DFT results

PBE run on tetragonal SrCaSn2O6 [#123], lattice parameters set to SrPbSn2O6 values (remark: doubtful) finished: hole effective mass m_h* harmonically averaged over directions = 1.099 m_0
PBE run on orthorhombic BaPbTiSnO6 [#39] (remark: doubtful) finished: hole effective mass m_h* harmonically averaged over directions = 1.251 m_0
PBE+D3(BJ) run on trigonal In4Ga4SSe7 [#156] finished: hole effective mass m_h* harmonically averaged over directions = 0.214 m_0
PBE run on cubic TiSiO4 [#216], P = 6 GPa (remark: doubtful) finished: hole effective mass m_h* harmonically averaged over directions = 1.632 m_0
rVV10 run on hexagonal MoSeTe [#187] finished: hole effective mass m_h* harmonically averaged over directions = 1.025 m_0, G_Hill = 28.94 GPa, Young's modulus E in the Hill approximation = 71.51 GPa, elastic constant C11 = 136.7 GPa, elastic constant C12 = 35.12 GPa
PBEsol run on orthorhombic ordered Ga0.75Al0.25Sb [#25] (remark: doubtful: the gap is so narrow that the bands may be inverted) finished: hole effective mass m_h* harmonically averaged over directions = 0.069 m_0
PBEsol+U run on monoclinic TaNbP2O10 [#6] finished: hole effective mass m_h* harmonically averaged over directions = 2.708 m_0
r²SCAN run on orthorhombic GaAl2N3 [#21], P = 7.5 GPa finished: hole effective mass m_h* harmonically averaged over directions = 0.652 m_0
r²SCAN run on tetragonal ordered Hf0.75Zr0.25O2 [#111], [001] axis strained uniaxially by -2% (remark: doubtful) finished: hole effective mass m_h* harmonically averaged over directions = 1.696 m_0
PBE run on Pb2ZrTiO6 [Imm2], +2.25% shear strain between [001] and [010] finished: hole effective mass m_h* harmonically averaged over directions = 0.544 m_0
WC run on Tl2ClBr [R-3m] (remark: doubtful) finished: hole effective mass m_h* harmonically averaged over directions = 0.375 m_0
PBE run on moissanite-6H (SiC), under biaxial strain of -1% in the (10-10) plane finished: hole effective mass m_h* harmonically averaged over directions = 0.639 m_0, total energy per atom referenced to zero strain = 3.712 meV atom⁻¹, mean in-plane normal stress in the tension-positive convention = -5.525 GPa [observed: SiC (6H, P63mc): hole mass = 1 m_e (p-type, Hall measurements)]
PBE+D3 run on monoclinic ordered Ga0.75Al0.25N [#6] finished: hole effective mass m_h* harmonically averaged over directions = 0.533 m_0
WC run on ZrPtS2Se2, 2D sheet, uniaxial strain ε_xx = +3%, x ∥ shortest lattice vector finished: hole effective mass m_h* harmonically averaged over directions = 0.636 m_0
LDA run on rhombohedral LaScO3 [#167], P = 6 GPa finished: hole effective mass m_h* harmonically averaged over directions = 0.800 m_0
PBEsol run on tetragonal YGaAl2N4 [#111], [001] axis strained uniaxially by +0.5% finished: hole effective mass m_h* harmonically averaged over directions = 1.536 m_0, total energy per atom referenced to zero strain = 0.095 meV atom⁻¹, σ_uniaxial (tensile > 0) = 0.568 GPa